Calculated properties

formula	symmetry	measured	functional	result
PrPdSn	Pnma	-	DFT (r2SCAN)	theoretical density 8.47 g/cm^3; decomposition energy (negative if stable) -43 meV per atom; DOS(EF) 0.67 per eV per atom
CaBi2O6	P-31m	-	DFT (r2SCAN)	theoretical density 6.93 g/cm^3; decomposition energy (negative if stable) 29 meV per atom; cohesion energy 4.08 eV atom⁻¹
MgV8O20	Pm	-	r2SCAN+rVV10	theoretical density 3.53 g/cm^3; decomposition energy (negative if stable) 45 meV per atom; cohesion energy 5.95 eV atom⁻¹
NaBiO2	C2/c	-	DFT (r2SCAN)	theoretical density 7.07 g/cm^3; decomposition energy (negative if stable) -19 meV per atom; cohesion energy 3.74 eV atom⁻¹
ErMnNi4	F-43m	-	DFT (r2SCAN)	theoretical density 9.46 g/cm^3; decomposition energy (negative if stable) 8 meV per atom; DOS(EF) 0.81 per eV per atom
TlPdF6	P-1	-	r2SCAN+rVV10	theoretical density 6.47 g/cm^3; decomposition energy (negative if stable) 58 meV per atom; cohesion energy 3.24 eV atom⁻¹
CaMoO3	Pnma	density = 5.171 g/cm³ (perovskite type, X-ray cell volume)	r2SCAN+U	theoretical density 5.10 g/cm^3; decomposition energy (negative if stable) 6 meV per atom
LaGeBi	Cmcm	-	DFT (LDA)	theoretical density 8.67 g/cm^3; decomposition energy (negative if stable) 7 meV per atom; DOS(EF) 0.32 per eV per atom
Ti6TlBi	Pm-3	-	DFT (r2SCAN)	theoretical density 7.76 g/cm^3; decomposition energy (negative if stable) 4 meV per atom; cohesion energy 4.19 eV atom⁻¹; DOS(EF) 0.76 per eV per atom
defect chalcopyrite CdGa2S4	-	density = 4.03 g/cm³ (defect chalcopyrite)	DFT (r2SCAN)	theoretical density 3.95 g/cm^3; decomposition energy (negative if stable) -30 meV per atom; cohesion energy 3.48 eV atom⁻¹
FeNiAs4	P2/m	Fe0.5Ni0.5As2 (alloy, loellingite, Pnnm): density = 7.28 g/cm³	DFT (r2SCAN)	theoretical density 7.29 g/cm^3; decomposition energy (negative if stable) -8 meV per atom; cohesion energy 3.68 eV atom⁻¹; DOS(EF) 0.18 per eV per atom
Mo3Pd2N	P4132	-	DFT (r2SCAN)	theoretical density 10.76 g/cm^3; decomposition energy (negative if stable) -17 meV per atom; cohesion energy 5.22 eV atom⁻¹; DOS(EF) 0.27 per eV per atom
K2Sr(SO4)2	C2	K2Sr(SO4)2 (kalistrontite, R-3m): density = 3.32 g/cm³ (X-ray density from cell)	DFT (r2SCAN)	theoretical density 3.32 g/cm^3; decomposition energy (negative if stable) -12 meV per atom; cohesion energy 4.68 eV atom⁻¹
In3AlO6	Ia-3	-	DFT (r2SCAN)	theoretical density 6.51 g/cm^3; decomposition energy (negative if stable) 69 meV per atom; cohesion energy 4.93 eV atom⁻¹
Mg2Al2Se5	P-3m1	-	r2SCAN+rVV10	theoretical density 3.97 g/cm^3; decomposition energy (negative if stable) 17 meV per atom; cohesion energy 3.94 eV atom⁻¹
Sr4BiNTe	I4mm	-	r2SCAN+rVV10	theoretical density 5.30 g/cm^3; decomposition energy (negative if stable) 31 meV per atom; cohesion energy 3.86 eV atom⁻¹
Ca2(O2)Cl2	C2/m	-	DFT (r2SCAN)	theoretical density 2.54 g/cm^3; decomposition energy (negative if stable) 107 meV per atom; cohesion energy 4.43 eV atom⁻¹
Zn2VO4	Imma	Zn2VO4 (Fd-3m): density = 5200 kg/m³	r2SCAN+U	theoretical density 5.52 g/cm^3; decomposition energy (negative if stable) 20 meV per atom
LiTa3B8	P6/mmm	-	DFT (r2SCAN)	theoretical density 9.58 g/cm^3; decomposition energy (negative if stable) 62 meV per atom; cohesion energy 6.86 eV atom⁻¹; DOS(EF) 0.21 per eV per atom
Ba3AgCd2In	Cmcm	-	DFT (r2SCAN)	theoretical density 5.79 g/cm^3; decomposition energy (negative if stable) 39 meV per atom; cohesion energy 2.30 eV atom⁻¹; DOS(EF) 0.66 per eV per atom
MgZr3Zn4	I4/mmm	-	DFT (r2SCAN)	theoretical density 6.49 g/cm^3; decomposition energy (negative if stable) 12 meV per atom; cohesion energy 3.37 eV atom⁻¹; DOS(EF) 0.34 per eV per atom
Ge5Te6	C2/m	-	r2SCAN+D4	theoretical density 6.31 g/cm^3; decomposition energy (negative if stable) 60 meV per atom; DOS(EF) 0.55 per eV per atom
Fe2Co3	I4/mmm	-	DFT (r2SCAN)	theoretical density 8.48 g/cm^3; decomposition energy (negative if stable) 0 meV per atom; cohesion energy 4.88 eV atom⁻¹; DOS(EF) 0.42 per eV per atom
LaIrGe	I4_1md	-	DFT (r2SCAN)	theoretical density 9.84 g/cm^3; decomposition energy (negative if stable) 5 meV per atom; cohesion energy 5.91 eV atom⁻¹; DOS(EF) 0.37 per eV per atom